1. ZrRu2Si (space group Fm-3m), -2% [001] uniaxial strain: PBEsol+DMFT maximum long-time d-shell magnetic moment in the paramagnetic phase 0.000 Bohr magnetons, largest instantaneous d-electron local moment 1.434 Bohr magnetons
2. Hf3SnSe5Te3 (space group P3m1): rVV10 formation energy from the elements -0.85 eV/atom
3. NbRuBi (space group F-43m): DFT-LDA VRH shear modulus G 54.06 GPa, Young's modulus E in the Hill approximation 147.2 GPa, elastic stiffness coefficient c11 265.3 GPa, elastic stiffness coefficient c12 133.1 GPa, elastic stiffness coefficient c44 47.24 GPa
4. TiCuAl4 (space group P3m1): GGA-PBEsol (remark: without LO-TO splitting) highest optical phonon frequency at Γ 314 cm^-1
5. Ga2S2Te (space group R3m): r²SCAN+rVV10 D_calc 5.135 g/cm³, mean nearest-neighbor separation 2.510 Å, a 3.617 Å, c-axis length 28.36 Å, average Ga-site bond length (6 nearest neighbors) 2.592 Å
6. CoSiN2 (space group P63/mmc): vdW-DF2 calculated band gap 0.00 eV
7. MoPd2 (space group Immm), on the lattice of TiPd2: HSE calculated band gap 0.00 eV
8. Al3BAs4 (space group R3m): PBE0 calculated lowest direct band-gap energy E_dir 1.883 eV
9. TiMo2CN2 (space group Cm): HSEsol DOS within ~0.2 eV of EF 0.092 states/eV per atom
10. InGa3Al4N8 (space group R3m): r²SCAN low-frequency dielectric constant 9.3
11. TiPd2Zn (space group I4/mmm): DFT-LDA DOS within ~0.4 eV of EF 0.726 states/eV per atom
12. Ti2VMoN2 (space group Imm2), -2% uniaxial strain along [001]: r²SCAN lowest zone-center optical phonon frequency (negative if imaginary) 158.6 cm^-1